Cu$_2$SiTe$_3$ (No. 8), neutral Si antisite on the Te site ($\mathrm{Si_{Te}}$) (next to 2 Cu and 2 Si), 30-atom cell by GGA-PBEsol → density of states within about 0.4 eV of the Fermi level 0.288 states/eV per atom
MgY$_3$Zn$_4$ (No. 166) by r2SCAN+rVV10 → density of states within about 0.4 eV of the Fermi level 0.564 states/eV per atom